[r²SCAN ΔSCF on r²SCAN+rVV10 geometries] F-terminated m-HfO2(-111) (18.3 F nm⁻²), surface F atom (bonded to Hf; 0.5 Å below the adsorbate-free surface's top heavy atom) beside intact adsorbed trisilylamine, coverage = 0.76/nm2 (remark: its lab check passed, but had no case like this; the surface is metastable, as it has a lower form; a bond of the surface opens): F 1s core-level binding energy (CLBE, from the surface's pre-adsorption vacuum level, aligned to one measured peak) = 691.13 eV
[rev-vdW-DF2] α-cristobalite SiO2(101) with 4.9 single silanols per nm², band of the O-H stretch of weakly hydrogen-bonded OH bonded to Si (one mode per cell) at the reacting site before the step Ge-O-H* + Hf(NMe2)4 → Ge-O-Hf(NMe2)3* + HNMe2 (earlier: GeCl4 binds at O-H and loses Cl as HCl, then H2O replaces the grafted group's Cl with OH, releasing HCl (three times)), 1.6 nm² cell (remark: such values missed their lab check in r2SCAN+rVV10): ν̃_harm = 3617 1/cm
[HSE06//r²SCAN+rVV10] Si(100) slab with HCl uptake of 5.1 molecules per square nanometre, built from the bare p(2×2) surface with buckled dimers, removal of one surface atom as SiCl3(g), 1.18 nm² supercell (remark: not checked against measurements; a rebuilt layer, which a real surface needn't reach; an upper bound): ΔE_removal at the most favorable site found, with any ligands drawn from the surface = 2.78 eV
[harmonic transition-state theory on rev-vdW-DF2] C–O cleavage step CO(a) → C(a) + O(a) on the Mo(321) facet precovered by CO at a surface density of 9.0 per nm², supercell area of 1.11 nm² (remark: this method missed its lab check on clean surfaces' barriers; the layer has a lower arrangement that the search missed; the surface itself rearranges; counts from the reactant's rearranged layer; the search may have missed a lower arrangement of the layer; any barrier to entering the layer is left out; no saddle was found on the path): log10 of the reactive sticking probability at 300 °C, assuming no blocking by the layer = 0.0
[ωB97M-V/SMD//B3LYP-D4] aqueous-phase hydrolysis of the Si-Ge linkage by H3O⁺ in the SiH(GeH3)(OH)-GeH3 cluster representing SiGe, 3 additional explicit water molecules, 1 M etchant, direct pathway without adduct formation (remark: this method missed its lab check; probably too high, as the hydronium must stay beside the bond): Gibbs free energy of association of the separated reactants into the reactant complex at 25 °C = 28.8 kJ/mol, G(TS1) − G(separated reactants) at 25 °C (forming Si–O and breaking Si–Ge with H transfer) = 133.9 kJ/mol, ΔG(separated reactants → intermediate) at 25 °C, with the bond cleaved and a new substituent on the central atom = 119.0 kJ/mol, Gibbs energy ΔG of the post-reactive complex relative to the reactants at infinite separation (25 °C) = -38.6 kJ/mol
[LAK on r²SCAN geometries] amorphous Ga-Zn mixed oxide with a molar Ga-to-Zn ratio of 5:1, O atom (neighbours Ga at 1.81 Å (which has 4 O), Ga at 1.85 Å (5 O), Zn at 1.95 Å (4 O); 3.09 Å from the defect) at an O vacancy holding one H (charge 0; as H on metal; the missing O was bonded to 2 Ga and 2 Zn; nearest metals Zn at 1.8 Å, Ga at 1.9 Å, Ga at 2.0 Å, Zn at 2.2 Å and Ga at 3.3 Å) (remark: not checked against measurements; a learned potential made the glass; it may ionize in a larger cell; this form is never the stable one in HSE06): ¹⁷O Fermi contact term = -67.4 MHz, smallest-magnitude principal value of the ¹⁷O hyperfine tensor = -56.8 MHz, oxygen-17 principal hyperfine parameter A of intermediate magnitude = -57.3 MHz, ¹⁷O hyperfine tensor eigenvalue of greatest magnitude = -88.2 MHz
[HSE06 on r²SCAN geometries] amorphous In-Zn mixed oxide with a molar In-to-Zn ratio of 2:1, In atom (bonded to 5 O; to 6 O without the defect; 2.36 Å from the defect) at an O vacancy (charge 0; the missing O was bonded to 4 In; nearest metals In at 1.4 Å, In at 2.0 Å, In at 2.4 Å, In at 2.8 Å and Zn at 3.7 Å) (remark: such values missed their lab check, which had only other elements; a learned potential made the glass): quadrupole coupling constant C_Q of ¹¹⁵In = -136 MHz
[HSE06] HZO (Pc), tungsten-vacancy pair (W_Hf–V_Zr), polar orthorhombic phase, Hf and Zr in alternate (001) planes, charge -1, spin 1/2, about C1 symmetry, nucleus: Zr with 7 O at 2.00 to 2.29 Å, 2.13 Å from the atom with the most spin (remark: this charge is never the stable one; the isotropic part is numerically unsure by about 3 MHz; the isotropic part lacks core polarization): ⁹¹Zr principal hyperfine coupling constant of smallest magnitude = 8.44 MHz, intermediate-magnitude principal value of the ⁹¹Zr hyperfine tensor = 11.9 MHz, zirconium-91 principal hyperfine coupling (largest in magnitude) = 12.3 MHz